First-principles data

| compound | symmetry | system | method | remark | result |
|---|---|---|---|---|---|
| La₄Ag₈MgIn₃ | Pm3̄m | - | PET-MAD-S 1.6 (machine-learned potential) | doubtful: the cell and its end members may not have kept one structure | formation energy referenced to the Fm3̄m phases of LaAg₂In and LaAg₂Mg 0.061 meV atom⁻¹ |
| Ba₂GaTaO₆ | P4/mmm | neutral vacancy on the oxygen sublattice (next to 1 Ga and 1 Ta), 30-atom cell, μi = μi(pure element) | MACE-MPA-0+D3(BJ) (machine-learned potential) | - | E_form 5.74 eV |
| Ba₂TaZrO₆ | P4/mmm | neutral vacancy on the oxygen sublattice (next to 2 Zr), 30-atom supercell | optB88-vdW | - | DOS within ~0.4 eV of EF 0.246 states/eV per atom |
| rutile MoO2 | P42/mnm | - | AM05 | - | net magnetic moment μ 0.63 Bohr magnetons per atom |